{"compound": "IGZO", "space_group": "P2/m", "system": "W dopant on a Ga site, cations ordered, energetically most favourable configuration at each charge", "method": "DD-r2SCAN", "remark": "not checked against measurements", "(+3/+2) triple donor level above the valence band [eV]": 2.57, "dε(+3/+2)/dP, referenced to the VBM [meV/GPa]": -30, "shift per unit pressure of the (+3/+2) trap depth measured from the conduction band edge, E_C − E_T [meV/GPa]": 53}
{"compound": "N_O in amorphous In-Zn oxide (In:Zn = 1:1)", "system": "at the oxygen site with four indium nearest neighbours at 2.08, 2.09, 2.26 and 2.33 Å prior to defect formation", "method": "r²SCAN", "remark": "a learned potential made the glass; not checked against measurements, and a related check on crystals missed; one site in one model; includes a lasting rearrangement of the glass", "(+1/-1) transition level above the valence band [eV]": 0.38}
{"compound": "α-molybdenum ditelluride", "system": "Ru dopant on a Mo site", "method": "r2SCAN+rVV10 with HSE06 band edges", "remark": "less sure for a partly filled d or f shell; a lower state may be missing", "(0/-1) acceptor level above the valence band [eV]": 1.04, "(0/-1) acceptor level below the conduction band [eV]": 0.14}
{"compound": "Al_Hf point defect in suspended monolayer 1T-HfS2", "method": "r2SCAN+rVV10", "remark": "the carrier is lower when delocalised; such values missed their lab check", "(+2/+1) double donor level above the valence band [eV]": -0.68, "(+2/+1) double donor level below the conduction band [eV]": 2.31, "(+2/+1) transition level referenced to vacuum [eV]": -7.39}
{"compound": "zinc-blende gallium(III) arsenide", "system": "interstitial Al", "method": "HSE06 + a hydrogenic model with r2SCAN's band mass", "remark": "a lower state may be missing; the guest may have taken a host atom's site; spin-orbit coupling matters here, and is left out; this method missed its lab check", "(+1/0) donor level above the valence band [eV]": 1.36, "(+1/0) donor level below the conduction band [eV]": 0.00}
{"compound": "monoclinic HfO2", "space_group": "P21/c", "system": "Se on O's site, on the O site with 4 Hf neighbours at a mean 2.20 Å, net spin 0 μB at charge +6 and 1 μB at charge +5, in a metastable form at charge +6", "method": "HISS", "remark": "it has rearranged away from the named sites; one charge is never the lowest (negative U); an unsure charge correction; this method missed its lab check", "(+6/+5) transition level above the valence band [eV]": 1.10, "(+6/+5) transition level below the conduction band [eV]": 5.48}
{"compound": "Si2CN4", "space_group": "Aea2", "system": "Ge on C's site", "method": "r2SCAN with HSE06 band edges + a polaron self-interaction correction", "remark": "the host's gap may be too narrow", "(+1/0) donor level above the valence band [eV]": 0.80, "(+1/0) donor level below the conduction band [eV]": 4.98}
{"compound": "4H-SiC", "space_group": "P63mc", "system": "Fe on Si's site, on the 2b site with 4 C neighbours at a mean 1.89 Å", "method": "DD-RSH-CAM", "remark": "less sure for a partly filled d or f shell; a charge may not be stable; this method missed its lab check", "(-1/-2) double acceptor level above the valence band [eV]": 3.26, "(-1/-2) double acceptor level below the conduction band [eV]": 0.08}
{"compound": "Ga dissolved interstitially in a-SiCN:H with 39% H", "system": "averaged over the lowest-energy site in each cell", "method": "HSE06 on r2SCAN geometries", "remark": "not checked against measurements; the glass is a bond-switching model", "(+3/+1) transition level above the valence band [eV]": 0.13, "(+1/0) donor level above the valence band [eV]": 2.71}
{"compound": "Sb_Sn point defect in unsupported puckered 2D SnSe", "method": "dielectric-dependent range-separated hybrid r2SCAN", "remark": "the defect holds the carrier little better than the perfect sheet does; the same atoms are lower as another defect; an unsure charge correction; such values missed their lab check", "(-1/-2) double acceptor level above the valence band [eV]": 2.24, "(-1/-2) double acceptor level below the conduction band [eV]": -0.05, "(-1/-2) transition level referenced to vacuum [eV]": -2.84}
{"compound": "zirconium oxide", "space_group": "Pca2_1", "system": "C dopant on a Zr site", "method": "HSE", "remark": "the host's gap may be too narrow", "(0/-2) transition level above the valence band [eV]": 4.28, "(0/-2) transition level below the conduction band [eV]": 1.25}
{"compound": "extra La atom in OSG (SiCOH) with a methyl group on every Si", "system": "averaged over the lowest-energy site in each cell", "method": "r2SCAN+rVV10 on r2SCAN geometries", "remark": "not checked against measurements; the glass is a bond-switching model", "(+2/+1) double donor level above the valence band [eV]": 1.63, "(+1/0) donor level above the valence band [eV]": 4.49}